First-principles data

LDA run on InGa2Sn(1 0 0) (space group P4/nmm, No. 129), 9.8 Å film finished: vacuum work function = 4.1 eV
HSE06 run on NbTi2Te6 (space group C2/m, No. 12) finished: calculated band gap = 0.0 eV
AM05 run on Ag2Al2STe3 (space group C2, No. 5), P_{S}, 1 in 6 (remark: doubtful: it includes the strain energy of another functional's geometry) finished: substitutional energy = 1.5 eV
r²SCAN run on Mg2Zn3SSe4(11-20) (space group R3m, No. 160), 6.0 Å film finished: ionization potential = 6.1 eV
r2SCAN+SOC run on Nb3Zn (space group Pm-3n, No. 223), neutral V_{Nb}, 32-atom cell, Zn-rich (remark: doubtful: it includes the strain energy of another functional's geometry) finished: formation enthalpy = 2.0 eV
r2SCAN+D3(BJ) run on Mg3PtGa3Ge2 (space group P-62m, No. 189) finished: DOS near EF (about ±0.2 eV) = 0.165 states/eV per atom
PBEsol run on Ta11Nb(0 1 0) (space group Cmmm, No. 65), 7.0 Å film finished: vacuum work function = 4.9 eV
RS-DDH run on O1-NiO2 (space group P-3m1), Zn substituting for Ni, 11.1% Zn finished: calculated energy gap between occupied and unoccupied states = 0.868 eV, net spin magnetization integrated over the cell = 2 μ_B, highest spin moment of any atom = 0.310 μ_B
HISS run on La2Rh2Au(1 1 0) (space group Cmmm, No. 65), 11.4 Å film finished: calculated band gap = 0.0 eV
r²SCAN run on Ba6PtAs2(0 1 0) (space group C2/m, No. 12), 6.9 Å film (remark: doubtful: it includes the strain energy of another functional's geometry) finished: E_surf = 0.5 J m-2
r2SCAN+SOC run on BaAu2 (space group I41/amd), (100) surface, 8.9 Å film finished: DOS near EF (about ±0.2 eV) = 0.435 states/eV per atom
PBEsol run on Pd2Si (space group P31m), Sb substituting for Si (site 2 of 2), 1 in 9 finished: DOS near EF (about ±0.4 eV) = 0.188 states/eV per atom